{"formula": "diamond cubic Si", "sg": "Fd-3m", "case": "interstitial Ge, charge +1, spin 1/2, about C3v symmetry, nucleus: Si with 4 Si at 2.35 to 2.38 Å, 5.09 Å from the atom with the most spin", "xc": "HSE06", "remark": "this charge is never the stable one; probably depends on the cell's size; rough, as it's sensitive to the k-mesh; the isotropic part lacks core polarization", "Fermi-contact hyperfine coupling a for silicon-29 [MHz]": -24.9, "²⁹Si anisotropic HFCC A_aniso (A∥ = A_iso + 2A_aniso) [MHz]": -3.43}